When Nb2Ru4TiAl [P4/mmm] (1 + 1 superlattice) is calculated with r2SCAN, the enthalpy of formation is -0.6 eV atom⁻¹.
We ran PET-MAD-S 1.6+D3(BJ) (machine-learned potential) on CsRbHfF4Br2 [#10] ((2+2) SL) (remark: doubtful: it relaxed to a cell whose proportions differ from the given one's by over 8%) and found that its V/N is 25 Å^3/atom.